Computed values

Mg4Zn3O7 in I4/mmm | r2SCAN (remark: doubtful: two programs disagree under PBEsol) | hole mass (harmonic mean over directions) 0.831 m_e
triclinic Rb3Cr3Se2S4 in P1, triclinic | HISS (remark: doubtful) | hole mass (harmonic mean over directions) 0.683 m_e
trigonal AgTlSnF6 (silver thallium tin fluoride) in P312, trigonal | optB88-vdW (remark: doubtful) | hole mass (harmonic mean over directions) 6.772 m_e
rhombohedral Ge2Sb2S2Te3 in R3m, rhombohedral | rev-vdW-DF2 | hole mass (harmonic mean over directions) 0.966 m_e | shear modulus (Hill average) 16.52 GPa | Young's modulus (Hill average) 42.67 GPa | elastic constant C11 68.11 GPa | elastic constant C12 31.14 GPa